With DFT-PBEsol, we obtain for AlGaO6Sc2 in P-6m2 (under biaxial strain of -1% in the (0001) plane) a hole mass (harmonic mean over directions) of 1.141 m_e. With DFT-PBEsol, we obtain for In2N3Y in P-3m1 (remark: doubtful) a hole mass (harmonic mean over directions) of 0.654 m_e. Calculations on WSeTe in P63mc (-1% uniaxial strain along [11-20]) with PBE+D3(BJ) yield a hole mass (harmonic mean over directions) of 0.988 m_e, an energy relative to the unstrained cell of 1.163 meV/atom and a uniaxial stress, positive in tension of -1.725 GPa. With GLLB-SC, we obtain for S3SeZr2 in P3m1 a hole mass (harmonic mean over directions) of 0.388 m_e. Calculations on CsF4Ga in I-4m2 with revPBE yield a hole mass (harmonic mean over directions) of 6.294 m_e. Calculations on CdHgO7V2 in C2 with DFT-PBEsol yield a hole mass (harmonic mean over directions) of 1.692 m_e. Calculations on Ge3N8Si3 in R3 (uniaxial ε_[0001] = -3.6%, ε⊥ = 0) with DFT-PBEsol (remark: doubtful) yield a hole mass (harmonic mean over directions) of 1.284 m_e and an energy relative to the unstrained cell of 20.93 meV/atom. With AM05, we obtain for Pb2TiZrO6 in P4/mmm a hole mass (harmonic mean over directions) of 0.433 m_e. With GLLB-SC, we obtain for GeO4Si in P2_1/c (+1% [001] uniaxial strain) a hole mass (harmonic mean over directions) of 1.490 m_e. With DFT-PBEsol, we obtain for BiHf2KO6 in Amm2 (under 10 GPa) a hole mass (harmonic mean over directions) of 1.650 m_e. With PW91, we obtain for alpha-silicon nitride (-1% [0001] uniaxial strain) a hole mass (harmonic mean over directions) of 1.338 m_e. Calculations on BiSbSe2Te in R3m with PBE+D3(BJ) yield a hole mass (harmonic mean over directions) of 0.126 m_e, a shear modulus (Hill average) of 24.62 GPa, a Young's modulus (Hill average) of 61.21 GPa, an elastic constant C11 of 83.60 GPa and an elastic constant C12 of 24.10 GPa. With PBE+D3, we obtain for AlGaLi2O4 in C2/m (under biaxial strain of +1% in the (001) plane) (remark: doubtful) a hole mass (harmonic mean over directions) of 1.183 m_e. With DFT-PBEsol, we obtain for 15R-silicon carbide in R3m (-0.5% [0001] uniaxial strain) a hole mass (harmonic mean over directions) of 0.620 m_e, an energy relative to the unstrained cell of 0.426 meV/atom and a uniaxial stress, positive in tension of -2.633 GPa. Measurements on unstrained SiC (6H, P63mc) find a hole mass of 1 m_e (single overall value). With revTPSS, we obtain for Li2MnO8V3 in R3m (-0.5% [0001] uniaxial strain) a hole mass (harmonic mean over directions) of 2.326 m_e and a largest spin moment on one atom of 4.206 μB. Calculations on MgO2Zn in R-3m (-1.2% [0001] uniaxial strain) with PBE+D3 (remark: doubtful) yield a hole mass (harmonic mean over directions) of 1.105 m_e. Calculations on Hf2O8SnZr in P1 (+0.8% [001] uniaxial strain) with DFT-PBEsol (remark: doubtful) yield a hole mass (harmonic mean over directions) of 2.633 m_e. With DFT-PBE, we obtain for Al3Ga2InN6 in Cm (under 8 GPa) (remark: doubtful) a hole mass (harmonic mean over directions) of 0.749 m_e. Calculations on Cl2INa3 in P-3m1 with DFT (LDA) yield a hole mass (harmonic mean over directions) of 0.662 m_e, a shear modulus (Hill average) of 15.04 GPa, a Young's modulus (Hill average) of 38.16 GPa, an elastic constant C11 of 47.44 GPa and an elastic constant C12 of 16.60 GPa. Calculations on N5Sc4Y in Immm with DFT (r2SCAN) yield a hole mass (harmonic mean over directions) of 0.358 m_e. Calculations on La3Ti2N3O4 in I-4m2 (-1.5% uniaxial strain along [001], other dimensions held) with DFT-PBEsol yield a hole mass (harmonic mean over directions) of 0.530 m_e, an energy relative to the unstrained cell of 2.977 meV/atom and a uniaxial stress, positive in tension of -4.669 GPa. With DFT-PBEsol, we obtain for AlO6ScY2 in R3 (remark: doubtful) a hole mass (harmonic mean over directions) of 1.832 m_e. Calculations on HfZrO4 (HZO) in P-4m2 with DFT (r2SCAN) (remark: doubtful) yield a hole mass (harmonic mean over directions) of 1.281 m_e. With DFT-PBEsol, we obtain for CaNb2O6 in R3 (remark: doubtful) a hole mass (harmonic mean over directions) of 3.670 m_e. With DFT-PBEsol, we obtain for Zn3SSe2 in P3m1 a hole mass (harmonic mean over directions) of 0.259 m_e. Calculations on MoS4Se4W3 in Pm (-0.75% [010] uniaxial strain) with DFT-PBE yield a hole mass (harmonic mean over directions) of 0.794 m_e. With DFT-PBE, we obtain for beta-cesium chloride (remark: doubtful) a hole mass (harmonic mean over directions) of 1.874 m_e. Calculations on PdP2 in C2/c (+1% biaxial strain in the (001) plane) with DFT (LDA) (remark: doubtful: the gap is so narrow that the bands may be inverted) yield a hole mass (harmonic mean over directions) of 0.762 m_e. Calculations on In2SSe in P-6m2 with PBE+D3(BJ) yield a hole mass (harmonic mean over directions) of 0.157 m_e. With DFT (r2SCAN), we obtain for Cd5S4Se in Cm (under biaxial strain of +2% in the (010) plane) a hole mass (harmonic mean over directions) of 0.344 m_e, an energy relative to the unstrained cell of 5.222 meV/atom and a mean in-plane stress, positive in tension of 1.750 GPa. With DFT-PBEsol, we obtain for Ba2TiSnO6 in P4/mmm (remark: doubtful) a hole mass (harmonic mean over directions) of 1.148 m_e. Calculations on hexagonal cesium magnesium trichloride in P6_3/mmc with DFT (LDA) yield a hole mass (harmonic mean over directions) of 1.536 m_e.